First-principles data

Q: What does r2SCAN give for BiSrAsO6 in P312?
A: The lattice constant a is 5.243 Å, the lattice constant c is 5.381 Å, the density is 6.060 g/cm³ and the mean distance to the nearest neighbour is 1.957 Å.

Task: estimate the r2SCAN result for Sc2SeP in R3m.
Answer: resistivity from phonons at 300 K (in the basal plane) 24.78 μΩ cm, resistivity from phonons at 300 K (along c) 213.8 μΩ cm, electron-phonon coupling constant λ 0.296 and electrons' mean free path at 300 K 5.486 nm